Simulation summary

[HSE06] H2 Hf2 O5 (P2_1/m): calculated Eg = 6.13 eV
[r2SCAN+rVV10] Br6 Dy1 Li1 Rb2 (Fm-3m): E_f = -2.04 eV per atom
[r2SCAN] Ni1 Sb6 V2 (I4/m): E_f = 0.01 eV per atom
[r2SCAN+U] F18 Mn4 Rb7 (R3m): maximum local moment m_max = 4.21 μ_B, spontaneous magnetization = 0.13 T, energy by which FM order is favored over the best competing order = -33 meV per magnetic atom
[r2SCAN] As1 Fe2 Ge1 K1 (I4mm): atomic volume = 21.8 Å³ per atom
[r2SCAN+D4] AsOCl3 (Pnma): crystallographic density Dx = 2.57 g cm⁻³, ΔE vs. competing phases = 19 meV atom⁻¹
[r2SCAN] Mg1 O3 V1 (R-3): E_f = -2.79 eV per atom
[r2SCAN] LiBe2(BO3)F2 (C2): E_f = -2.96 eV per atom